Computed values

With DFT-HSE06, we obtain for LiLa2RuO6 [C2/m] (-1.2% biaxial strain in the (001) plane) a maximum distance from La to its first-shell neighbors of 2.482 angstrom and a strain perpendicular to the (001) plane of 0.819 %.

With DFT-HSE06, we obtain for ZrMoWO8 [Cm] (+0.75% uniaxial strain along [010]) a calculated bandgap energy of 4.20 eV.

Calculations on Ag8Ni [I4/mmm, No. 139] with DFT-r2SCAN yield an a-axis lattice constant of 8.612 angstrom, a length of lattice vector c of 4.000 angstrom, a ρ_calc of 10.32 g cm⁻³, a mean nearest-neighbor separation of 2.807 angstrom, a distance from silver to the closest atom in its first coordination shell of 2.787 angstrom and a maximum distance from Ag to its first-shell neighbors of 2.956 angstrom.

Calculations on La5PAs4 [Immm] with DFT-HSE06 (remark: doubtful: the gap is so narrow that the bands may be crossed or inverted) yield a calculated bandgap energy of 0.05 eV.